Within r²SCAN+rVV10 with HSE06 band edges, a rhombohedral Bi3Se4 (0001)/cubic Xe (111) stack (remark: this method failed a lab check: a barrier's change between two metals on one substrate) is found to have an electron barrier of 3.63 eV and a hole barrier of 3.34 eV. CuZn(110) on TiO2(101) (anatase structure) was studied in r²SCAN+rVV10 with HSE06 band edges, where its electron barrier equals 0.15 eV. CaBi2/diamond (111) was studied in r²SCAN with HSE06 band edges (remark: this method failed its lab check), where its electron barrier equals 3.87 eV and its hole barrier equals 1.42 eV. Within r²SCAN+rVV10 with HSE06 band edges, arsenene monolayer in contact with In (101) (remark: this method failed a lab check: a barrier's change between two contacts, against spectra) is found to have an electron barrier of 0.547 eV and a hole barrier of 1.558 eV. La2Sb on CdTe(001) was studied in r²SCAN with HSE06 band edges (remark: this method failed its lab check), where its electron barrier equals -0.34 eV and its hole barrier equals 1.58 eV. CuPd(110) on HfSiO4(100) (zircon structure) was studied in r²SCAN+rVV10 with HSE06 band edges, where its electron barrier equals 2.93 eV. Within r²SCAN+rVV10 with HSE06 band edges, MoSe2 monolayer in contact with Ta2Se (remark: this method failed a lab check: a barrier's change between two contacts, against spectra) is found to have an electron barrier of 0.275 eV and a hole barrier of 1.53 eV. Within r²SCAN+rVV10 with HSE06 band edges, the interface between Ag (001) and orthorhombic perovskite-type LaScO3 (001) is found to have an electron barrier of 2.69 eV.